Simulation summary

HfZrS2Se2 (space group C2/m), free-standing 2D crystal, 1 layer by optB88-vdW => ionisation energy 6.20 eV
(11-20)-oriented CsScS2 surface (space group P6_3/mmc), 9.6 Å film by HSE06 hybrid DFT => ionisation energy 4.37 eV
Sc3AgZn8 (space group P3m1) by r2SCAN+SOC => calculated bandgap 0.00 eV
In3GaAs4 (space group P3m1), neutral In_{As} (site 1 of 4), 32-atom cell, from the pure elements by GGA-PBEsol (remark: doubtful) => energy of formation 1.72 eV
Pd9CuIn2 (space group P4/mmm), neutral Pd vacancy (site 4 of 4), 24-atom cell by HISS => D(E) averaged from about 0.4 eV below to about 0.4 eV above E_F 0.423 states/eV per atom
(10-10)-oriented PtNi2Al3 surface (space group P-3m1), 3.6 Å film by r2SCAN meta-GGA (remark: doubtful) => D(E) averaged from about 0.2 eV below to about 0.2 eV above E_F 0.560 states/eV per atom
Ba3Mg2Cu2Sb4 (space group P-3m1), P substituting for Sb (4-fold site), 1 in 16 by GGA-PBEsol => substitution energy -0.35 eV
Nb6Cr7 (space group R-3m), (10-11) surface, 12.5 Å film by r2SCAN meta-GGA => work function Φ 3.87 eV
Sr2LaTe3, (11-20) film, about 9 Å thick ({110} on the underlying cubic axes), with Ba for the outermost Sr by HISS+SOC => calculated bandgap 0.00 eV
Ga3Al2P2As3 (space group Cm), neutral V_{P} (site 2 of 2), 30-atom cell, from the pure elements by r2SCAN meta-GGA => energy of formation 3.99 eV
Zr4ZnInC2 (space group P-6m2), Au_{Zn}, 1 in 4 by r2SCAN meta-GGA => cell parameter a 3.339 Å, lattice parameter c 14.69 Å, average nearest-neighbor distance at the 12-coordinate dopant site 3.167 Å, ΔV/V (per-atom volumes) -0.208 %
(100)-oriented InSeO3F surface (space group P-1), 8.2 Å film by GGA-PBEsol => average nearest-neighbor distance 1.833 Å, geometric slab thickness excluding atomic radii 7.873 Å, minimum interatomic distance 1.694 Å
V10Ga6C (space group P-31m) by r2SCAN meta-GGA => D(E) averaged from about 0.4 eV below to about 0.4 eV above E_F 0.676 states/eV per atom
CdSnCl6 (space group R-3), (11-20) surface, 9.4 Å film by revTPSS => calculated bandgap 1.54 eV
PdAu2Cu2Zn2, (001)-oriented film, about 12 Å thick (on the ordered crystal's own axes) by r2SCAN meta-GGA => work function Φ 4.59 eV
MoNiB2 (space group Pnma) by HSE03 => D(E) averaged from about 0.4 eV below to about 0.4 eV above E_F 0.213 states/eV per atom